When potassium tetrafluoridobromate(III) (I4/mcm) is calculated with r2SCAN, the electronic permittivity is 2.30.

When CaLuNi (Pmmn) is calculated with r2SCAN, the formation energy is -0.3 eV per atom.

We ran r2SCAN on TaRh2B2 (Cc) and found that its net magnetic moment is 0.0 μB per atom.

We ran r2SCANh on LiAlSi2S6 (C222) and found that its theoretical band gap is 4.1 eV.

We ran r2SCAN+rVV10 on CsPt2Ge2 (I4/mmm) and found that its formation energy is -0.5 eV per atom.

We ran r2SCAN+rVV10 on shandite-type Pd3Pb2S2 and found that its net magnetic moment is 0.0 μB per atom.

When Hg3Ge3Si5O17 (P1) is calculated with an independent-particle absorption spectrum (r2SCAN, shifted to HSE06's gap), the birefringence at 589 nm is 0.443, the refractive index at 589 nm is 1.77 and the theoretical height of the onset of absorption above the band gap is 0.10 eV.

When vanadium dioxide fluoride (Cc) is calculated with at 0 K, LDA, the largest clamped Pockels coefficient r is 151.05 pm/V, the largest clamped n³r is 3331.7 pm/V and the largest clamped n³r over the permittivity along the field is 52.85 pm/V.

When plutonium hexaboride (Pm-3m) is calculated with r2SCAN, the width of the hyperbolic range of photon energy is 0.00 eV, the chroma C* is 5, the lightness L* is 63, the redness a* is 4, the yellowness b* is 3 and the least plasma energy over polarisations is 0.93 eV.

When HfGa (Cmcm) is calculated with r2SCAN, the density is 11.16 g/cm³, the energy above competing phases is -40 meV/atom, the cohesive energy is 5.20 eV/atom and the states at Fermi level is 0.45 per eV per atom.

When LiTaO2 (R3m) is calculated with r2SCAN, the net magnetic moment is 0.0 μB per atom.

Experimentally, Nb2O5 (B, C2/c) has a refractive index of 2.64 (at 632.8 nm). We ran r2SCAN with independent particles and HSE06's gap, at long wavelengths on R-diniobium pentoxide (C2/m) and found that its long-wave birefringence by independent particles is 0.184 and its long-wave refractive index by independent particles is 2.12.

We ran r2SCAN+rVV10 on NaInSnTe4 (I-4) and found that its density is 4.86 g/cm³, its energy above competing phases is 35 meV/atom and its cohesive energy is 2.93 eV/atom.

When Au2ZnAl (Fm-3m) is calculated with r2SCAN, the root-mean-square Fermi velocity is 14.90 10⁵ m/s.

We ran PBEsol on CrB-type HfAl (Cmcm) and found that its net magnetic moment is 0.0 μB per atom.

When Rb8CdBr10F40 (I422) is calculated with r2SCAN+rVV10, the density is 3.63 g/cm³, the energy above competing phases is 16 meV/atom and the cohesive energy is 2.68 eV/atom.